tetragonal lanthanum iron bromide (La6FeBr10) (space group P41, #76) by r²SCAN+rVV10 → EFG Vzz (Fe) 17.3 ×10²¹ V/m², electric field gradient asymmetry η at the iron nucleus 0.08
monoclinic gallium aluminum telluride (GaAl2Te3) (space group C2/m, #12) by r²SCAN+rVV10 → EFG Vzz (Ga) -9.76 ×10²¹ V/m², electric field gradient asymmetry η at the gallium nucleus 0.03, modulus of the gallium nuclear quadrupole coupling e²Qq/h 40.4 MHz, highest-frequency Ga NQR line 20.2 MHz
Ta4NbB6 (space group Cmmm) by r²SCAN → EFG Vzz (Nb) 4.96 ×10²¹ V/m², electric field gradient asymmetry η at the niobium nucleus 0.92, modulus of the niobium nuclear quadrupole coupling e²Qq/h 38.4 MHz, highest-frequency Nb NQR line 5.94 MHz
rhombohedral magnesium nickel phosphide (Mg2Ni3P) (space group R-3m, #166) by r²SCAN → EFG Vzz (Mg) -1.45 ×10²¹ V/m², electric field gradient asymmetry η at the magnesium nucleus 0.00, modulus of the magnesium nuclear quadrupole coupling e²Qq/h 6.98 MHz, highest-frequency Mg NQR line 2.09 MHz, EFG Vzz (Ni) 5.17 ×10²¹ V/m², electric field gradient asymmetry η at the nickel nucleus 0.50
monoclinic Br4Cl2K2V (space group C2/m, #12) by r²SCAN+U+rVV10 → EFG Vzz (K) 0.36 ×10²¹ V/m², electric field gradient asymmetry η at the potassium nucleus 0.81, modulus of the potassium nuclear quadrupole coupling e²Qq/h 0.531 MHz, highest-frequency K NQR line 0.293 MHz, EFG Vzz (V) 5.23 ×10²¹ V/m², electric field gradient asymmetry η at the vanadium nucleus 0.00
Sc2Pd3Ag3 (space group P63/mmc) by r²SCAN → EFG Vzz (Pd) -8.14 ×10²¹ V/m², electric field gradient asymmetry η at the palladium nucleus 0.45, modulus of the palladium nuclear quadrupole coupling e²Qq/h 130 MHz, highest-frequency Pd NQR line 37.5 MHz, EFG Vzz (Ag) 5.07 ×10²¹ V/m², electric field gradient asymmetry η at the silver nucleus 0.67
orthorhombic ZrFeZn2 intermetallic (space group Cmcm, #63) by r²SCAN → EFG Vzz (Zn) 3.18 ×10²¹ V/m², electric field gradient asymmetry η at the zinc nucleus 0.19, modulus of the zinc nuclear quadrupole coupling e²Qq/h 9.38 MHz, highest-frequency Zn NQR line 2.79 MHz
trigonal sodium cobalt sulfide (NaCoS2) (space group P-3m1, #164) by r²SCAN → EFG Vzz (Na) -0.87 ×10²¹ V/m², electric field gradient asymmetry η at the sodium nucleus 0.00, modulus of the sodium nuclear quadrupole coupling e²Qq/h 2.19 MHz, highest-frequency Na NQR line 1.09 MHz, EFG Vzz (Co) 1.58 ×10²¹ V/m², electric field gradient asymmetry η at the cobalt nucleus 0.00